DFT results

r2SCAN predicts that Al2GaP2As (I4mm) (+0.5% biaxial strain in the (110) plane) has a density of states N(E) averaged over approximately EF ± 0.2 eV of 0.389 states/eV per atom, an energy difference ΔE with respect to the unstrained lattice of 0.454 meV per atom and an average in-plane stress (σxx + σyy)/2 (tensile > 0) of 0.964 GPa.
SCAN gives AgCdSeF (P4/nmm) a density of states N(E) averaged over approximately EF ± 0.2 eV of 0.119 states/eV per atom.